DFT results

According to r²SCAN with spin-orbit coupling, ΔSCF scaled to measurement, ScBaKGe<sub>2</sub>O<sub>7</sub> (P-1) has a position of the A absorption band of Pb²⁺ of 4.96 eV.
At the r²SCAN with spin-orbit coupling, ΔSCF scaled to measurement level, barium disilicate (BaSi<sub>2</sub>O<sub>5</sub>) (Pmn2<sub>1</sub>) shows a position of the A absorption band of Pb²⁺ of 5.25 eV.
At the r²SCAN with spin-orbit coupling, ΔSCF scaled to measurement level, ScBaCsGe<sub>2</sub>O<sub>7</sub> (P2<sub>1</sub>/m) shows a position of the A absorption band of Pb²⁺ of 4.94 eV.